Calculated properties

trigonal SnZr2SrBa2O9 (space group P3m1), (0001) plane strained biaxially by +2%, remaining dimensions unchanged by PBE => average nearest-neighbour interatomic distance 2.285 Å, min. Sr–1NN distance 2.895 Å, distance from strontium to the furthest atom in its first coordination sphere 3.028 Å
HfTi3O8 (space group C2/m), +3% biaxial strain in the (100) plane, other dimensions held by PBEsol => average nearest-neighbour interatomic distance 2.000 Å, min. Hf–1NN distance 2.103 Å, distance from hafnium to the furthest atom in its first coordination sphere 2.111 Å
fluorite CdF2 (space group Fm-3m), -4.5% uniaxial strain along [110], other dimensions held by PBEsol => average nearest-neighbour interatomic distance 2.280 Å, min. F–1NN distance 2.280 Å, distance from fluorine to the furthest atom in its first coordination sphere 2.324 Å
monoclinic Al5N2Sb2As (space group C2), at the lattice parameters of Ga5N2Sb2As by PBEsol => average nearest-neighbour interatomic distance 2.144 Å, average Al-site bond length (first coordination sphere) 1.980 Å
molybdenum oxide (MoO3), 2D slab, in-plane εxx = εyy = +0.8% by PBE => average nearest-neighbour interatomic distance 1.768 Å, thickness excluding van der Waals radii 6.319 Å, min. Mo–1NN distance 1.680 Å, distance from molybdenum to the furthest atom in its first coordination sphere 2.226 Å
cubic lanthanum sulfide (LaS) (space group Fm-3m), at the lattice parameters of LuS by PBE => average nearest-neighbour interatomic distance 2.695 Å, average nearest-neighbor distance at the 6-coordinate La site 2.695 Å
rhombohedral scandium ruthenium iron oxide (ScRuFe2O6) (space group R3), +0.75% shear deformation between [0001] and [11-20] by PBEsol => average nearest-neighbour interatomic distance 1.949 Å, min. O–1NN distance 1.900 Å, distance from oxygen to the furthest atom in its first coordination sphere 2.176 Å
tetragonal aluminum tantalum oxide (AlTaO4) (space group P-4m2), at the lattice parameters of ScTaO4 by r²SCAN => average nearest-neighbour interatomic distance 1.935 Å, average nearest-neighbor distance at the 4-coordinate Al site 1.942 Å
ZrSe2, sheet, on the lattice of PtSe2 by PBEsol => average nearest-neighbour interatomic distance 2.669 Å, thickness excluding van der Waals radii 3.198 Å, average nearest-neighbor distance at the 6-coordinate Zr site 2.669 Å
tetragonal intermetallic Fe7PtPd6 (space group P4/mmm), (001) plane strained biaxially by +1.5%, remaining dimensions unchanged by PBEsol => average nearest-neighbour interatomic distance 2.665 Å, min. Pt–1NN distance 2.668 Å, distance from platinum to the furthest atom in its first coordination sphere 2.712 Å
trigonal indium gallium phosphide (In2GaP3) (space group P3m1), at the lattice parameters of In2AlP3 by PBEsol => average nearest-neighbour interatomic distance 2.448 Å, average nearest-neighbor distance at the 4-coordinate Ga site 2.423 Å
MoGeO4 (space group I-4m2), on the lattice of HfGeO4 by LDA => average nearest-neighbour interatomic distance 1.958 Å, average nearest-neighbor distance at the 6-coordinate Mo site 1.987 Å